Q: What does r²SCAN+U give for Cu3MnRh4O9 (space group P-6m2)?
A: The theoretical density is 6.79 g/cm3 and the energy above the convex hull of competing phases is 35 meV/atom.

Q: What does r²SCAN+rVV10 give for ruthenium(VI) oxide (RuO<sub>3</sub>) (space group Cmc2<sub>1</sub>, no. 36)?
A: The theoretical density is 5.35 g/cm3 and the cohesive energy is 4.64 eV atom⁻¹.

Task: estimate the DFT (r2SCAN) result for Ta4Mo2Fe7 (space group R-3m).
Answer: theoretical density 11.96 g/cm3, energy above the convex hull of competing phases 37 meV/atom, cohesive energy 5.89 eV atom⁻¹ and DOS at the Fermi level 0.76 per eV per atom

Q: What does DFT (r2SCAN) give for TaMnB2 (space group Pnma)?
A: The theoretical density is 10.97 g/cm3, the energy above the convex hull of competing phases is 101 meV/atom, the cohesive energy is 6.47 eV atom⁻¹ and the DOS at the Fermi level is 0.34 per eV per atom.

Q: What does DFT (r2SCAN) give for MgMn<sub>2</sub>Pd<sub>3</sub> (space group Cmme, no. 67)?
A: The theoretical density is 8.32 g/cm3, the energy above the convex hull of competing phases is 25 meV/atom, the cohesive energy is 3.99 eV atom⁻¹ and the DOS at the Fermi level is 0.20 per eV per atom.

Q: What does r²SCAN+U give for Sr<sub>2</sub>LaCoO<sub>5</sub> (space group C2, no. 5)?
A: The theoretical density is 5.82 g/cm3 and the energy above the convex hull of competing phases is 25 meV/atom.

Q: What does DFT (r2SCAN) give for Li<sub>2</sub>Ti<sub>2</sub>VN<sub>5</sub> (space group P-1, no. 2)?
A: The theoretical density is 3.57 g/cm3, the energy above the convex hull of competing phases is 14 meV/atom and the cohesive energy is 5.48 eV atom⁻¹.

Task: estimate the DFT (r2SCAN) result for ZrTi<sub>2</sub>Co (space group Cmcm, no. 63).
Answer: theoretical density 6.06 g/cm3, energy above the convex hull of competing phases 65 meV/atom, cohesive energy 5.09 eV atom⁻¹ and DOS at the Fermi level 1.22 per eV per atom